* Ca3AuIn3Ge2 (space group P-62m), (10-10) surface, 6.3 Å film: vdW-DF2 theoretical band gap 0.00 eV
* LaNiO3 (space group R-3c), V substituting for La, 1 in 8: DFT (PBEsol) (remark: doubtful: the result may have an error that comes from the set-up or the analysis) mean distance from the doped site to its 9 nearest neighbours 2.268 Å
* tetragonal HfZrGe<sub>2</sub>As<sub>2</sub> (space group P4mm), P substituting for As (5-fold site), 1/8 substitution: r2SCAN meta-GGA lattice constant a 3.664 Å, lattice constant c 8.304 Å, mean distance from the doped site to its 5 nearest neighbours 2.740 Å, change in volume per atom -0.622 %
* trigonal discandium carbide (Sc<sub>2</sub>C) (space group P-3m1), (11-20) slab, film thickness 11.5 Å: SOGGA work function 3.00 eV